DFT results

r²SCAN run on N diffusion within the Σ5 symmetric tilt grain boundary with (210) boundary plane and [001] tilt axis in fcc Rh (remark: this method missed its lab check) finished: interstitial N migration energy along [001] = 0.68 eV, interstitial N migration energy along [1-20] = 0.91 eV